DFT results

crystal & space group & method & result \\
\hline
CrFe14Zn & Cmmm & r2SCAN meta-GGA & volume 12 Å³/atom \\
ordered AgAlSe₁.₅S₀.₅ & C2 & r2SCAN meta-GGA & electron effective mass 0.19 m_e \\
intermetallic LaCu₂GaAl & I-4m2 & r2SCAN meta-GGA & states at the Fermi level 0.54 per eV per atom \\
intermetallic TiMnPt₂Ga₂ & P-3m1 & r2SCAN meta-GGA & absorption of a small sphere in water (400 to 700 nm) 17 μm²/μm³; absorption of a small sphere in water (700 to 1350 nm) 6.3 μm²/μm³ \\
lanthanum uranium oxide (La₃UO₇) & Cmcm & r²SCAN+U & hole mass (along c) 14 m_e \\
magnesium nickel chromium oxide (Mg₆NiCrO₈) & P4/mmm & r2SCAN meta-GGA & mean spins with what they induce (Ni) 1.68 μB; mean spins with what they induce (Cr) 3.6 μB \\
calcium zinc tin oxide (CaZnSnO₄) & Imma & HSE06 hybrid DFT & calculated least direct gap 3.43 eV; calculated band gap with spin-orbit coupling 3.37 eV; calculated least direct gap with spin-orbit coupling 3.43 eV \\
NaNpF5 & C2/c & r2SCAN meta-GGA & site moments (Np) 2.53 μB \\
KNi3(CO3)4 & R32 & r²SCAN+U & magnetisation 0.28 T; spin polarisation at Fermi level 100 % \\
intermetallic Ba₅In₄Bi₅ & P4nc & r²SCAN+rVV10 & states at the Fermi level per eV per atom of its element (Ba 5d) 0.31; states at the Fermi level per eV per atom of its element (In 5s) 0.076; states at the Fermi level per eV per atom of its element (In 5p) 0.24; states at the Fermi level per eV per atom of its element (Bi 6s) 0.013; states at the Fermi level per eV per atom of its element (Bi 6p) 1.06 \\
yttrium silver sulfide (YAgS₂) & R-3m & r²SCAN+rVV10 & electron mass (in the ab plane) 0.61 m_e; electron mass (along c) 0.56 m_e \\
intermetallic Ca₂PdAuAl₄ & Amm2 & r2SCAN meta-GGA & nearest neighbours (Pd–Al) 2.56 Å; nearest neighbours (Au–Al) 2.61 Å; nearest neighbours (Ca–Pd) 2.89 Å; nearest neighbours (Ca–Au) 2.93 Å \\